With HSE06 ΔSCF on r2SCAN+rVV10 geometries, we obtain for a surface Hf atom (bonded to 6 O; 0.9 Å below the adsorbate-free surface's top heavy atom) beside intact adsorbed BCl3 on clean monoclinic HfO2(001) slab (adsorbed at a surface density of 0.95 × 10¹⁴ per cm²) (remark: its lab check passed, but had no case like this; the surface is metastable, as it has a lower form; its calibration, in a metal, may not carry over; at best metastable, as a reacted form is lower; a bond of the surface opens; less sure for a transition metal in a compound) a Hf 4f7/2 binding energy (referenced to the vacuum level of the adsorbate-free surface, calibrated to one measured line) of 22.09 eV.